Within r2SCAN meta-GGA, AlGaAs2(001) contacted by Ta is found to have an interfacial energy σ of 0.75 J/m2.

Within r2SCAN meta-GGA, CdZnTe2(001) contacted by Rh is found to have an interfacial energy σ of 0.77 J/m2.

Within r2SCAN meta-GGA, Si(100) contacted by Ni2Si, with Li segregation is found to have an interfacial energy σ of 0.85 J/m2.

α-Ga2O3(0001) contacted by ScCo2 was studied in r2SCAN meta-GGA, where its interfacial energy σ equals -3.86 J/m2.

Within r2SCAN meta-GGA, Si(110) contacted by LuSi is found to have an interfacial energy σ of 0.90 J/m2.

ZrMo2 on InAlAs2(110) was studied in r2SCAN meta-GGA, where its interfacial energy σ equals 0.18 J/m2.

ErSb on Ge(111) was studied in r2SCAN meta-GGA, where its interfacial energy σ equals 0.64 J/m2.

ZnTe(110) contacted by ScIr2 was studied in r2SCAN meta-GGA, where its interfacial energy σ equals 0.55 J/m2.

Within r2SCAN meta-GGA, Si(100) contacted by TaIr is found to have an interfacial energy σ of 0.53 J/m2.

Within r2SCAN meta-GGA, N-terminated diamond(110) contacted by Mg2La is found to have an interfacial energy σ of 4.26 J/m2.

Within r2SCAN meta-GGA, Si(111) contacted by C49-TiSi2, with Sc segregation is found to have an interfacial energy σ of 0.88 J/m2.

C49-TiSi2 on Si(001), with segregated Bi was studied in r2SCAN meta-GGA, where its interfacial energy σ equals 1.71 J/m2.

Within r2SCAN meta-GGA, InAlAs2(001) contacted by IrO2 is found to have an interfacial energy σ of -3.75 J/m2.

SiGe(100) contacted by V2AlC was studied in r2SCAN meta-GGA, where its interfacial energy σ equals 0.80 J/m2.

In2AsP(110) contacted by TiAl was studied in r2SCAN meta-GGA, where its interfacial energy σ equals 0.20 J/m2.

Hf on β-Ga2O3(001) was studied in r2SCAN meta-GGA, where its interfacial energy σ equals -5.80 J/m2.

Si(111) contacted by Ni2Si, with P segregation was studied in r2SCAN meta-GGA, where its interfacial energy σ equals 0.55 J/m2.

PdGa on Si(111) was studied in r2SCAN meta-GGA, where its interfacial energy σ equals 0.56 J/m2.

Within r2SCAN meta-GGA, Ge(111) contacted by MgIn is found to have an interfacial energy σ of 0.47 J/m2.

InAs(100) contacted by V was studied in r2SCAN meta-GGA, where its interfacial energy σ equals -0.12 J/m2.

ErSb on AlN(000-1) was studied in r2SCAN meta-GGA, where its interfacial energy σ equals 1.56 J/m2.

ZrNi on InAs(110) was studied in r2SCAN meta-GGA, where its interfacial energy σ equals -0.14 J/m2.

Within r2SCAN meta-GGA, GaP(110) contacted by α-FeSi2 is found to have an interfacial energy σ of 1.87 J/m2.

Ge(110) contacted by HfRh3 was studied in r2SCAN meta-GGA, where its interfacial energy σ equals 0.22 J/m2.